Calculations on Au4MnTe4 (I-42m) with LDA (remark: doubtful: it includes the strain energy of another functional's geometry) yield a heat of formation of 0.26 eV/atom.